r²SCAN+D3(BJ) predicts that AsGaIn2PSb [P1, No. 1] has a ΔH_mix relative to In2GaAs2Sb (Cm) and In2GaP2Sb (Cm) of -4.176 meV/atom.